First-principles data

crystal	system	theory	remark	Gibbs energy of the product complex relative to the separated reactants (25 °C) [kJ/mol]
cleavage of the Si–Ge bond by HF in water for the Si(GeH3)(OH)2-GeH3 cluster model of SiGe	associative pathway, 6 additional explicit waters, etchant concentration 1 mol/L	LC-ωPBE-D3(BJ)/SMD//B3LYP-D4	this method missed its lab check	-82.3